formula, space group, method, E_form [eV/atom]
hexagonal Ir3YGe2, "P6/mmm, No. 191", r2SCAN meta-GGA, -0.68